PBEsol gives RuO2 (P42/mnm) (-2.25% biaxial strain in the (001) plane) a mean density of states in a window of roughly ±0.2 eV centred on E_F of 0.548 states/eV per atom, a ΔE vs. the undeformed cell of 14.87 meV per atom and an average in-plane stress (σ_xx + σ_yy)/2 (tensile > 0) of -10.58 GPa. HSE06+BSE predicts that Ag2 Ba1 F8 Ti1 (P2/m, No. 10) (P = 8 GPa) has an exciton binding energy (lowest direct state) of 1.297 eV and an excitation energy of the lowest-lying bright excitonic state of 2.334 eV. PBEsol gives InAl2P3 (P3m1) (at 1 GPa) (remark: without LO-TO splitting) a highest Γ-point phonon frequency of 443 cm^-1. PET-OMAD-S (machine-learned potential) gives MgMoIr2 (P4/mmm) a G_H of 126.2 GPa, a Young's modulus (Voigt–Reuss–Hill average) of 314.0 GPa, a second-order elastic constant C11 of 415.4 GPa, a second-order elastic constant C12 of 101.2 GPa, a second-order elastic constant C13 of 136.9 GPa and a second-order elastic constant C33 of 281.2 GPa. PBEsol predicts that Rh2 Sn1 Y1 (I4/mmm, No. 139) (under +3% shear between [110] and [001]) has a lowest zone-centre optic mode frequency (negative when imaginary) of 120.5 cm^-1. r²SCAN predicts that ordered MgS0.6Se0.4 (Cm, No. 8) (+1.2% (001) biaxial strain) (remark: without LO-TO splitting) has a highest Γ-point phonon frequency of 359 cm^-1. PET-OMAD-S (machine-learned potential) predicts that ordered GaP0.4As0.6 (I-4m2, No. 119) has a mean atomic volume of 22 Å³/atom. PET-OMat-S (machine-learned potential) gives As1 Ni5 Si1 (P4/mmm, No. 123) a G_H of 73.95 GPa, a Young's modulus (Voigt–Reuss–Hill average) of 195.4 GPa, a second-order elastic constant C11 of 256.2 GPa, a second-order elastic constant C12 of 126.7 GPa, a second-order elastic constant C13 of 158.7 GPa and a second-order elastic constant C33 of 239.2 GPa. PBEsol predicts that Au3 Bi1 Sb2 Sn6 (C2/m, No. 12) (+1.5% axial strain along [001] at fixed cross-section) has a lowest zone-centre optic mode frequency (negative when imaginary) of 32.48 cm^-1. PBEsol predicts that VZn3 (Fm-3m) has a mean density of states in a window of roughly ±0.2 eV centred on E_F of 0.741 states/eV per atom, an average v_F of 3.037 10⁵ m/s, a spin polarisation in the vicinity of the Fermi level of 61.44 %, a G_H of 39.86 GPa, a Young's modulus (Voigt–Reuss–Hill average) of 107.2 GPa and a Poisson's ratio (Voigt–Reuss–Hill average) of 0.344. SevenNet-0 (machine-learned potential) predicts that Mo1 Pt1 Ru1 Ti1 (Ama2, No. 40) has a ΔE_f of -0.5 eV per atom. rev-vdW-DF2 predicts that Au2 Ba1 Se1 Si1 Te3 (Cm, No. 8) has a mean atomic volume of 30 Å³/atom.